Simulation summary

At the DFT-r2SCAN level, cleavage along a (100) plane doped with S at Cu sites in copper [Fm-3m] (Γ_S = 3.92 nm⁻² (1 per 4 primitive 2D cells), cell charge q = 0, cleavage between atomic planes spaced by 1.79 Å, pre-cleavage state with S in the host) (remark: estimated from the stress that remains) shows an expansion perpendicular to the sheet of 0.12 Å.